| Crystal | Case | Functional | Remark | Equilibrium charge state for E$_F$ = E$_{VBM}$ of a-InGaZnO$_4$ [e] | Stable charge state with the Fermi level at the conduction band minimum of a-InGaZnO$_4$ [e] |
|---|---|---|---|---|---|
| Fe replacing Ga near the amorphous SiO$_2$/amorphous InGaZnO$_4$ interface (structural model 2) | 4.1 angstroms inside the InGaZnO$_4$ (amorphous) from interface 1 | TASK | one site in one model; shallow levels aren't counted | 1 | 0.00 |
| an O vacancy with added N near the interface of amorphous Al2O3 on amorphous InGaZnO4 | 6.4 Å into the amorphous InGaZnO4 from interface 1 | HSE06 | one site in one model; shallow levels aren't counted; the passivant doesn't stay bonded at the defect; includes a wider rearrangement of the stack | 4 | -1 |